compound & case & theory & remark & result \\
\hline
the gas-phase dissociative electron attachment e⁻ + Ni(allyl)(hfac) → Ni(allyl)⁻ + hfac & hfac: hexafluoroacetylacetonato & r²SCAN-D4//ωB97X-D3(BJ) & not checked against measurements & thermochemical threshold E$_{th}$(0 K) 4.52 eV \\
cubic GaP & Si-on-Ga substitution complexed with a Si-on-Ga substitution, charge +1, C2v symmetry, local vibrational mode: the 2nd highest of 6, shared by the defect's Si and Si & HSE06 at r²SCAN's lattice & - & vibrational wavenumber in the harmonic approximation using a cell with 64 sites and a single k point 456 cm⁻¹ \\